| formula | symmetry | case | theory | remark | result |
|---|---|---|---|---|---|
| InP | - | substitutional Na impurity at the In site (Na(In)) | r2SCAN+rVV10 with HSE06 band edges | a further charge may be stable | most positive stable charge state 0.00 e; lowest stable charge state q -2 e |
| zinc-blende GeSi | F-43m | Se on Ge's site | DFT-HSE06 | a further charge may be stable | most positive stable charge state 2 e; lowest stable charge state q 0.00 e |
| Ge | - | Cl interstitial (Cl(i)) | DFT-HSE06 | a lower state may be missing; this method missed its lab check | most positive stable charge state 1 e; lowest stable charge state q 0.00 e |
| wurtzite CdS | P6_3mc, no. 186 | Al interstitial (Al(i)) | r2SCAN+rVV10 with HSE06 band edges | a further charge may be stable; a lower state may be missing; the guest may have taken a host atom's site | most positive stable charge state 3 e |